Relaxed structures from a DFT study of Al3Sc (Pm-3m); L12 structure, under a constant hydrostatic pressure of 8 GPa, in tension along [100]

They can include metastable forms, forms that only their symmetry keeps from distorting, and reference structures, such as a clean host or a free molecule. Many lattices were held, and may come from another functional.

The crystal (Al3Sc), relaxed in r2SCAN with its tensile strain held at 1% and its other strains free, under a hydrostatic pressure of 8 GPa:
{"group": "P4/mmm", "cell": {"a": 3.977, "c": 4.024}, "sites": [["Al", "1c", 0.5, 0.5, 0], ["Al", "2e", 0, 0.5, 0.5], ["Sc", "1a", 0, 0, 0]]}

The crystal (Al3Sc), relaxed in r2SCAN with its tensile strain held at 2.5% and its other strains free, under a hydrostatic pressure of 8 GPa:
{"group": "P4/mmm", "cell": {"a": 3.967, "c": 4.084}, "sites": [["Al", "1c", 0.5, 0.5, 0], ["Al", "2e", 0, 0.5, 0.5], ["Sc", "1a", 0, 0, 0]]}

The crystal (Al3Sc), relaxed in r2SCAN with its tensile strain held at 5% and its other strains free, under a hydrostatic pressure of 8 GPa:
{"group": "P4/mmm", "cell": {"a": 3.951, "c": 4.184}, "sites": [["Al", "1c", 0.5, 0.5, 0], ["Al", "2e", 0, 0.5, 0.5], ["Sc", "1a", 0, 0, 0]]}

The crystal (Al3Sc), relaxed in r2SCAN with its tensile strain held at 7.5% and its other strains free, under a hydrostatic pressure of 8 GPa:
{"group": "P4/mmm", "cell": {"a": 3.936, "c": 4.283}, "sites": [["Al", "1c", 0.5, 0.5, 0], ["Al", "2e", 0, 0.5, 0.5], ["Sc", "1a", 0, 0, 0]]}

The crystal (Al3Sc), relaxed in r2SCAN with its tensile strain held at 10% and its other strains free, under a hydrostatic pressure of 8 GPa:
{"group": "P4/mmm", "cell": {"a": 3.921, "c": 4.383}, "sites": [["Al", "1c", 0.5, 0.5, 0], ["Al", "2e", 0, 0.5, 0.5], ["Sc", "1a", 0, 0, 0]]}

The crystal (Al3Sc), relaxed in r2SCAN with its tensile strain held at 12.5% and its other strains free, under a hydrostatic pressure of 8 GPa:
{"group": "P4/mmm", "cell": {"a": 3.905, "c": 4.483}, "sites": [["Al", "1c", 0.5, 0.5, 0], ["Al", "2e", 0, 0.5, 0.5], ["Sc", "1a", 0, 0, 0]]}

The crystal (Al3Sc), relaxed in r2SCAN with its tensile strain held at 15% and its other strains free, under a hydrostatic pressure of 8 GPa:
{"group": "P4/mmm", "cell": {"a": 3.887, "c": 4.582}, "sites": [["Al", "1c", 0.5, 0.5, 0], ["Al", "2e", 0, 0.5, 0.5], ["Sc", "1a", 0, 0, 0]]}

The crystal (Al3Sc), relaxed in r2SCAN with its tensile strain held at 17.5% and its other strains free, under a hydrostatic pressure of 8 GPa:
{"group": "P4/mmm", "cell": {"a": 3.873, "c": 4.682}, "sites": [["Al", "1c", 0.5, 0.5, 0], ["Al", "2e", 0, 0.5, 0.5], ["Sc", "1a", 0, 0, 0]]}

The crystal (Al3Sc), relaxed in r2SCAN with its tensile strain held at 20% and its other strains free, under a hydrostatic pressure of 8 GPa:
{"group": "P4/mmm", "cell": {"a": 3.862, "c": 4.781}, "sites": [["Al", "1c", 0.5, 0.5, 0], ["Al", "2e", 0, 0.5, 0.5], ["Sc", "1a", 0, 0, 0]]}

The crystal (Al3Sc), relaxed in r2SCAN with its tensile strain held at 22.5% and its other strains free, under a hydrostatic pressure of 8 GPa:
{"group": "P4/mmm", "cell": {"a": 3.854, "c": 4.881}, "sites": [["Al", "1c", 0.5, 0.5, 0], ["Al", "2e", 0, 0.5, 0.5], ["Sc", "1a", 0, 0, 0]]}

The crystal (Al3Sc), relaxed in r2SCAN with its tensile strain held at 25% and its other strains free, under a hydrostatic pressure of 8 GPa:
{"group": "P4/mmm", "cell": {"a": 3.843, "c": 4.981}, "sites": [["Al", "1c", 0.5, 0.5, 0], ["Al", "2e", 0, 0.5, 0.5], ["Sc", "1a", 0, 0, 0]]}

The crystal (Al3Sc), relaxed in r2SCAN with its tensile strain held at 27.5% and its other strains free, under a hydrostatic pressure of 8 GPa:
{"group": "P4/mmm", "cell": {"a": 3.831, "c": 5.08}, "sites": [["Al", "1c", 0.5, 0.5, 0], ["Al", "2e", 0, 0.5, 0.5], ["Sc", "1a", 0, 0, 0]]}

The crystal (Al3Sc), relaxed in r2SCAN with its tensile strain held at 32.5% and its other strains free, under a hydrostatic pressure of 8 GPa:
{"group": "P4/mmm", "cell": {"a": 3.808, "c": 5.279}, "sites": [["Al", "1c", 0.5, 0.5, 0], ["Al", "2e", 0, 0.5, 0.5], ["Sc", "1a", 0, 0, 0]]}

The crystal (Al3Sc), relaxed in r2SCAN with its tensile strain held at 35% and its other strains free, under a hydrostatic pressure of 8 GPa:
{"group": "P4/mmm", "cell": {"a": 3.794, "c": 5.379}, "sites": [["Al", "1c", 0.5, 0.5, 0], ["Al", "2e", 0, 0.5, 0.5], ["Sc", "1a", 0, 0, 0]]}

The crystal (Al3Sc), relaxed in r2SCAN with its tensile strain held at 37.5% and its other strains free, under a hydrostatic pressure of 8 GPa:
{"group": "P4/mmm", "cell": {"a": 3.784, "c": 5.479}, "sites": [["Al", "1c", 0.5, 0.5, 0], ["Al", "2e", 0, 0.5, 0.5], ["Sc", "1a", 0, 0, 0]]}

The crystal (Al3Sc), relaxed in r2SCAN with its tensile strain held at 40% and its other strains free, under a hydrostatic pressure of 8 GPa:
{"group": "P4/mmm", "cell": {"a": 3.778, "c": 5.578}, "sites": [["Al", "1c", 0.5, 0.5, 0], ["Al", "2e", 0, 0.5, 0.5], ["Sc", "1a", 0, 0, 0]]}

The crystal (Al3Sc), relaxed in r2SCAN with its tensile strain held at 42.5% and its other strains free, under a hydrostatic pressure of 8 GPa:
{"group": "P4/mmm", "cell": {"a": 3.771, "c": 5.678}, "sites": [["Al", "1c", 0.5, 0.5, 0], ["Al", "2e", 0, 0.5, 0.5], ["Sc", "1a", 0, 0, 0]]}

The crystal (Al3Sc), relaxed in r2SCAN with its tensile strain held at 45% and its other strains free, under a hydrostatic pressure of 8 GPa:
{"group": "P4/mmm", "cell": {"a": 3.767, "c": 5.778}, "sites": [["Al", "1c", 0.5, 0.5, 0], ["Al", "2e", 0, 0.5, 0.5], ["Sc", "1a", 0, 0, 0]]}

The crystal (Al3Sc), relaxed in r2SCAN with its tensile strain held at 47.5% and its other strains free, under a hydrostatic pressure of 8 GPa:
{"group": "P4/mmm", "cell": {"a": 3.764, "c": 5.877}, "sites": [["Al", "1c", 0.5, 0.5, 0], ["Al", "2e", 0, 0.5, 0.5], ["Sc", "1a", 0, 0, 0]]}

The crystal (Al3Sc), relaxed in r2SCAN with its tensile strain held at 30% and its other strains free, under a hydrostatic pressure of 8 GPa:
{"group": "P4/mmm", "cell": {"a": 3.82, "c": 5.18}, "sites": [["Al", "1c", 0.5, 0.5, 0], ["Al", "2e", 0, 0.5, 0.5], ["Sc", "1a", 0, 0, 0]]}

The crystal (Al3Sc), relaxed in PBEsol with its tensile strain held at 1% and its other strains free, under a hydrostatic pressure of 8 GPa:
{"group": "P4/mmm", "cell": {"a": 3.965, "c": 4.012}, "sites": [["Al", "1c", 0.5, 0.5, 0], ["Al", "2e", 0, 0.5, 0.5], ["Sc", "1a", 0, 0, 0]]}

The crystal (Al3Sc), relaxed in PBEsol with its tensile strain held at 2.5% and its other strains free, under a hydrostatic pressure of 8 GPa:
{"group": "P4/mmm", "cell": {"a": 3.954, "c": 4.072}, "sites": [["Al", "1c", 0.5, 0.5, 0], ["Al", "2e", 0, 0.5, 0.5], ["Sc", "1a", 0, 0, 0]]}

The crystal (Al3Sc), relaxed in PBEsol with its tensile strain held at 5% and its other strains free, under a hydrostatic pressure of 8 GPa:
{"group": "P4/mmm", "cell": {"a": 3.938, "c": 4.171}, "sites": [["Al", "1c", 0.5, 0.5, 0], ["Al", "2e", 0, 0.5, 0.5], ["Sc", "1a", 0, 0, 0]]}

The crystal (Al3Sc), relaxed in PBEsol with its tensile strain held at 7.5% and its other strains free, under a hydrostatic pressure of 8 GPa:
{"group": "P4/mmm", "cell": {"a": 3.922, "c": 4.271}, "sites": [["Al", "1c", 0.5, 0.5, 0], ["Al", "2e", 0, 0.5, 0.5], ["Sc", "1a", 0, 0, 0]]}

The crystal (Al3Sc), relaxed in PBEsol with its tensile strain held at 10% and its other strains free, under a hydrostatic pressure of 8 GPa:
{"group": "P4/mmm", "cell": {"a": 3.907, "c": 4.37}, "sites": [["Al", "1c", 0.5, 0.5, 0], ["Al", "2e", 0, 0.5, 0.5], ["Sc", "1a", 0, 0, 0]]}

The crystal (Al3Sc), relaxed in PBEsol with its tensile strain held at 12.5% and its other strains free, under a hydrostatic pressure of 8 GPa:
{"group": "P4/mmm", "cell": {"a": 3.89, "c": 4.469}, "sites": [["Al", "1c", 0.5, 0.5, 0], ["Al", "2e", 0, 0.5, 0.5], ["Sc", "1a", 0, 0, 0]]}

The crystal (Al3Sc), relaxed in PBEsol with its tensile strain held at 15% and its other strains free, under a hydrostatic pressure of 8 GPa:
{"group": "P4/mmm", "cell": {"a": 3.873, "c": 4.569}, "sites": [["Al", "1c", 0.5, 0.5, 0], ["Al", "2e", 0, 0.5, 0.5], ["Sc", "1a", 0, 0, 0]]}

The crystal (Al3Sc), relaxed in PBEsol with its tensile strain held at 17.5% and its other strains free, under a hydrostatic pressure of 8 GPa:
{"group": "P4/mmm", "cell": {"a": 3.859, "c": 4.668}, "sites": [["Al", "1c", 0.5, 0.5, 0], ["Al", "2e", 0, 0.5, 0.5], ["Sc", "1a", 0, 0, 0]]}

The crystal (Al3Sc), relaxed in PBEsol with its tensile strain held at 20% and its other strains free, under a hydrostatic pressure of 8 GPa:
{"group": "P4/mmm", "cell": {"a": 3.847, "c": 4.767}, "sites": [["Al", "1c", 0.5, 0.5, 0], ["Al", "2e", 0, 0.5, 0.5], ["Sc", "1a", 0, 0, 0]]}

The crystal (Al3Sc), relaxed in PBEsol with its tensile strain held at 22.5% and its other strains free, under a hydrostatic pressure of 8 GPa:
{"group": "P4/mmm", "cell": {"a": 3.839, "c": 4.867}, "sites": [["Al", "1c", 0.5, 0.5, 0], ["Al", "2e", 0, 0.5, 0.5], ["Sc", "1a", 0, 0, 0]]}

The crystal (Al3Sc), relaxed in PBEsol with its tensile strain held at 25% and its other strains free, under a hydrostatic pressure of 8 GPa:
{"group": "P4/mmm", "cell": {"a": 3.828, "c": 4.966}, "sites": [["Al", "1c", 0.5, 0.5, 0], ["Al", "2e", 0, 0.5, 0.5], ["Sc", "1a", 0, 0, 0]]}

The crystal (Al3Sc), relaxed in PBEsol with its tensile strain held at 27.5% and its other strains free, under a hydrostatic pressure of 8 GPa:
{"group": "P4/mmm", "cell": {"a": 3.816, "c": 5.065}, "sites": [["Al", "1c", 0.5, 0.5, 0], ["Al", "2e", 0, 0.5, 0.5], ["Sc", "1a", 0, 0, 0]]}

The crystal (Al3Sc), relaxed in PBEsol with its tensile strain held at 30% and its other strains free, under a hydrostatic pressure of 8 GPa:
{"group": "P4/mmm", "cell": {"a": 3.804, "c": 5.165}, "sites": [["Al", "1c", 0.5, 0.5, 0], ["Al", "2e", 0, 0.5, 0.5], ["Sc", "1a", 0, 0, 0]]}

The crystal (Al3Sc), relaxed in PBEsol with its tensile strain held at 32.5% and its other strains free, under a hydrostatic pressure of 8 GPa:
{"group": "P4/mmm", "cell": {"a": 3.789, "c": 5.264}, "sites": [["Al", "1c", 0.5, 0.5, 0], ["Al", "2e", 0, 0.5, 0.5], ["Sc", "1a", 0, 0, 0]]}

The crystal (Al3Sc), relaxed in PBEsol with its tensile strain held at 35% and its other strains free, under a hydrostatic pressure of 8 GPa:
{"group": "P4/mmm", "cell": {"a": 3.777, "c": 5.363}, "sites": [["Al", "1c", 0.5, 0.5, 0], ["Al", "2e", 0, 0.5, 0.5], ["Sc", "1a", 0, 0, 0]]}

The crystal (Al3Sc), relaxed in PBEsol with its tensile strain held at 37.5% and its other strains free, under a hydrostatic pressure of 8 GPa:
{"group": "P4/mmm", "cell": {"a": 3.769, "c": 5.463}, "sites": [["Al", "1c", 0.5, 0.5, 0], ["Al", "2e", 0, 0.5, 0.5], ["Sc", "1a", 0, 0, 0]]}

The crystal (Al3Sc), relaxed in PBEsol with its tensile strain held at 40% and its other strains free, under a hydrostatic pressure of 8 GPa:
{"group": "P4/mmm", "cell": {"a": 3.762, "c": 5.562}, "sites": [["Al", "1c", 0.5, 0.5, 0], ["Al", "2e", 0, 0.5, 0.5], ["Sc", "1a", 0, 0, 0]]}

The crystal (Al3Sc), relaxed in PBEsol with its tensile strain held at 42.5% and its other strains free, under a hydrostatic pressure of 8 GPa:
{"group": "P4/mmm", "cell": {"a": 3.755, "c": 5.661}, "sites": [["Al", "1c", 0.5, 0.5, 0], ["Al", "2e", 0, 0.5, 0.5], ["Sc", "1a", 0, 0, 0]]}

The crystal (Al3Sc), relaxed in PBEsol with its tensile strain held at 45% and its other strains free, under a hydrostatic pressure of 8 GPa:
{"group": "P4/mmm", "cell": {"a": 3.751, "c": 5.76}, "sites": [["Al", "1c", 0.5, 0.5, 0], ["Al", "2e", 0, 0.5, 0.5], ["Sc", "1a", 0, 0, 0]]}

The crystal (Al3Sc), relaxed in PBEsol with its tensile strain held at 50% and its other strains free, under a hydrostatic pressure of 8 GPa:
{"group": "P4/mmm", "cell": {"a": 3.743, "c": 5.959}, "sites": [["Al", "1c", 0.5, 0.5, 0], ["Al", "2e", 0, 0.5, 0.5], ["Sc", "1a", 0, 0, 0]]}

The crystal (Al3Sc), relaxed in PBEsol with its tensile strain held at 52.5% and its other strains free, under a hydrostatic pressure of 8 GPa:
{"group": "P4/mmm", "cell": {"a": 3.739, "c": 6.058}, "sites": [["Al", "1c", 0.5, 0.5, 0], ["Al", "2e", 0, 0.5, 0.5], ["Sc", "1a", 0, 0, 0]]}

The crystal (Al3Sc), relaxed in PBEsol with its tensile strain held at 55% and its other strains free, under a hydrostatic pressure of 8 GPa:
{"group": "P4/mmm", "cell": {"a": 3.737, "c": 6.158}, "sites": [["Al", "1c", 0.5, 0.5, 0], ["Al", "2e", 0, 0.5, 0.5], ["Sc", "1a", 0, 0, 0]]}

The crystal (Al3Sc), relaxed in PBEsol with its tensile strain held at 57.5% and its other strains free, under a hydrostatic pressure of 8 GPa:
{"group": "P4/mmm", "cell": {"a": 3.734, "c": 6.257}, "sites": [["Al", "1c", 0.5, 0.5, 0], ["Al", "2e", 0, 0.5, 0.5], ["Sc", "1a", 0, 0, 0]]}

The crystal (Al3Sc), relaxed in PBEsol with its tensile strain held at 47.5% and its other strains free, under a hydrostatic pressure of 8 GPa:
{"group": "P4/mmm", "cell": {"a": 3.747, "c": 5.86}, "sites": [["Al", "1c", 0.5, 0.5, 0], ["Al", "2e", 0, 0.5, 0.5], ["Sc", "1a", 0, 0, 0]]}

The crystal (Al3Sc), relaxed in RPBE with its tensile strain held at 1% and its other strains free, under a hydrostatic pressure of 8 GPa:
{"group": "P4/mmm", "cell": {"a": 4.017, "c": 4.065}, "sites": [["Al", "1c", 0.5, 0.5, 0], ["Al", "2e", 0, 0.5, 0.5], ["Sc", "1a", 0, 0, 0]]}

The crystal (Al3Sc), relaxed in RPBE with its tensile strain held at 2.5% and its other strains free, under a hydrostatic pressure of 8 GPa:
{"group": "P4/mmm", "cell": {"a": 4.006, "c": 4.125}, "sites": [["Al", "1c", 0.5, 0.5, 0], ["Al", "2e", 0, 0.5, 0.5], ["Sc", "1a", 0, 0, 0]]}

The crystal (Al3Sc), relaxed in RPBE with its tensile strain held at 5% and its other strains free, under a hydrostatic pressure of 8 GPa:
{"group": "P4/mmm", "cell": {"a": 3.99, "c": 4.226}, "sites": [["Al", "1c", 0.5, 0.5, 0], ["Al", "2e", 0, 0.5, 0.5], ["Sc", "1a", 0, 0, 0]]}

The crystal (Al3Sc), relaxed in RPBE with its tensile strain held at 7.5% and its other strains free, under a hydrostatic pressure of 8 GPa:
{"group": "P4/mmm", "cell": {"a": 3.974, "c": 4.327}, "sites": [["Al", "1c", 0.5, 0.5, 0], ["Al", "2e", 0, 0.5, 0.5], ["Sc", "1a", 0, 0, 0]]}

The crystal (Al3Sc), relaxed in RPBE with its tensile strain held at 10% and its other strains free, under a hydrostatic pressure of 8 GPa:
{"group": "P4/mmm", "cell": {"a": 3.958, "c": 4.427}, "sites": [["Al", "1c", 0.5, 0.5, 0], ["Al", "2e", 0, 0.5, 0.5], ["Sc", "1a", 0, 0, 0]]}

The crystal (Al3Sc), relaxed in RPBE with its tensile strain held at 12.5% and its other strains free, under a hydrostatic pressure of 8 GPa:
{"group": "P4/mmm", "cell": {"a": 3.942, "c": 4.528}, "sites": [["Al", "1c", 0.5, 0.5, 0], ["Al", "2e", 0, 0.5, 0.5], ["Sc", "1a", 0, 0, 0]]}

The crystal (Al3Sc), relaxed in RPBE with its tensile strain held at 15% and its other strains free, under a hydrostatic pressure of 8 GPa:
{"group": "P4/mmm", "cell": {"a": 3.924, "c": 4.629}, "sites": [["Al", "1c", 0.5, 0.5, 0], ["Al", "2e", 0, 0.5, 0.5], ["Sc", "1a", 0, 0, 0]]}

The crystal (Al3Sc), relaxed in RPBE with its tensile strain held at 17.5% and its other strains free, under a hydrostatic pressure of 8 GPa:
{"group": "P4/mmm", "cell": {"a": 3.909, "c": 4.729}, "sites": [["Al", "1c", 0.5, 0.5, 0], ["Al", "2e", 0, 0.5, 0.5], ["Sc", "1a", 0, 0, 0]]}

The crystal (Al3Sc), relaxed in RPBE with its tensile strain held at 20% and its other strains free, under a hydrostatic pressure of 8 GPa:
{"group": "P4/mmm", "cell": {"a": 3.896, "c": 4.83}, "sites": [["Al", "1c", 0.5, 0.5, 0], ["Al", "2e", 0, 0.5, 0.5], ["Sc", "1a", 0, 0, 0]]}

The crystal (Al3Sc), relaxed in RPBE with its tensile strain held at 22.5% and its other strains free, under a hydrostatic pressure of 8 GPa:
{"group": "P4/mmm", "cell": {"a": 3.889, "c": 4.93}, "sites": [["Al", "1c", 0.5, 0.5, 0], ["Al", "2e", 0, 0.5, 0.5], ["Sc", "1a", 0, 0, 0]]}

The crystal (Al3Sc), relaxed in RPBE with its tensile strain held at 25% and its other strains free, under a hydrostatic pressure of 8 GPa:
{"group": "P4/mmm", "cell": {"a": 3.877, "c": 5.031}, "sites": [["Al", "1c", 0.5, 0.5, 0], ["Al", "2e", 0, 0.5, 0.5], ["Sc", "1a", 0, 0, 0]]}

The crystal (Al3Sc), relaxed in RPBE with its tensile strain held at 27.5% and its other strains free, under a hydrostatic pressure of 8 GPa:
{"group": "P4/mmm", "cell": {"a": 3.866, "c": 5.132}, "sites": [["Al", "1c", 0.5, 0.5, 0], ["Al", "2e", 0, 0.5, 0.5], ["Sc", "1a", 0, 0, 0]]}

The crystal (Al3Sc), relaxed in RPBE with its tensile strain held at 30% and its other strains free, under a hydrostatic pressure of 8 GPa:
{"group": "P4/mmm", "cell": {"a": 3.854, "c": 5.232}, "sites": [["Al", "1c", 0.5, 0.5, 0], ["Al", "2e", 0, 0.5, 0.5], ["Sc", "1a", 0, 0, 0]]}

The crystal (Al3Sc), relaxed in RPBE with its tensile strain held at 32.5% and its other strains free, under a hydrostatic pressure of 8 GPa:
{"group": "P4/mmm", "cell": {"a": 3.84, "c": 5.333}, "sites": [["Al", "1c", 0.5, 0.5, 0], ["Al", "2e", 0, 0.5, 0.5], ["Sc", "1a", 0, 0, 0]]}

The crystal (Al3Sc), relaxed in RPBE with its tensile strain held at 35% and its other strains free, under a hydrostatic pressure of 8 GPa:
{"group": "P4/mmm", "cell": {"a": 3.827, "c": 5.434}, "sites": [["Al", "1c", 0.5, 0.5, 0], ["Al", "2e", 0, 0.5, 0.5], ["Sc", "1a", 0, 0, 0]]}

The crystal (Al3Sc), relaxed in RPBE with its tensile strain held at 37.5% and its other strains free, under a hydrostatic pressure of 8 GPa:
{"group": "P4/mmm", "cell": {"a": 3.818, "c": 5.534}, "sites": [["Al", "1c", 0.5, 0.5, 0], ["Al", "2e", 0, 0.5, 0.5], ["Sc", "1a", 0, 0, 0]]}

The crystal (Al3Sc), relaxed in RPBE with its tensile strain held at 40% and its other strains free, under a hydrostatic pressure of 8 GPa:
{"group": "P4/mmm", "cell": {"a": 3.811, "c": 5.635}, "sites": [["Al", "1c", 0.5, 0.5, 0], ["Al", "2e", 0, 0.5, 0.5], ["Sc", "1a", 0, 0, 0]]}

The crystal (Al3Sc), relaxed in RPBE with its tensile strain held at 42.5% and its other strains free, under a hydrostatic pressure of 8 GPa:
{"group": "P4/mmm", "cell": {"a": 3.804, "c": 5.735}, "sites": [["Al", "1c", 0.5, 0.5, 0], ["Al", "2e", 0, 0.5, 0.5], ["Sc", "1a", 0, 0, 0]]}

The crystal (Al3Sc), relaxed in RPBE with its tensile strain held at 45% and its other strains free, under a hydrostatic pressure of 8 GPa:
{"group": "P4/mmm", "cell": {"a": 3.8, "c": 5.836}, "sites": [["Al", "1c", 0.5, 0.5, 0], ["Al", "2e", 0, 0.5, 0.5], ["Sc", "1a", 0, 0, 0]]}

The crystal (Al3Sc), relaxed in RPBE with its tensile strain held at 50% and its other strains free, under a hydrostatic pressure of 8 GPa:
{"group": "P4/mmm", "cell": {"a": 3.792, "c": 6.037}, "sites": [["Al", "1c", 0.5, 0.5, 0], ["Al", "2e", 0, 0.5, 0.5], ["Sc", "1a", 0, 0, 0]]}

The crystal (Al3Sc), relaxed in RPBE with its tensile strain held at 52.5% and its other strains free, under a hydrostatic pressure of 8 GPa:
{"group": "P4/mmm", "cell": {"a": 3.788, "c": 6.138}, "sites": [["Al", "1c", 0.5, 0.5, 0], ["Al", "2e", 0, 0.5, 0.5], ["Sc", "1a", 0, 0, 0]]}

The crystal (Al3Sc), relaxed in RPBE with its tensile strain held at 55% and its other strains free, under a hydrostatic pressure of 8 GPa:
{"group": "P4/mmm", "cell": {"a": 3.785, "c": 6.238}, "sites": [["Al", "1c", 0.5, 0.5, 0], ["Al", "2e", 0, 0.5, 0.5], ["Sc", "1a", 0, 0, 0]]}

The crystal (Al3Sc), relaxed in RPBE with its tensile strain held at 47.5% and its other strains free, under a hydrostatic pressure of 8 GPa:
{"group": "P4/mmm", "cell": {"a": 3.795, "c": 5.937}, "sites": [["Al", "1c", 0.5, 0.5, 0], ["Al", "2e", 0, 0.5, 0.5], ["Sc", "1a", 0, 0, 0]]}
